{"formula": "orthorhombic NiB(010)/tetragonal GeO2(100)", "xc": "r2SCAN+rVV10", "shortest interatomic distance across the interface [angstrom]": 1.38, "interface dipole [eV]": -0.600}
{"formula": "cubic GaP(110) deposited on rhombohedral BiAlO3(11-20)", "xc": "r2SCAN+rVV10 with HSE06 band edges", "ΔE_v (film relative to the substrate) [eV]": 2.21, "ΔE_c (film relative to the substrate) [eV]": 0.745}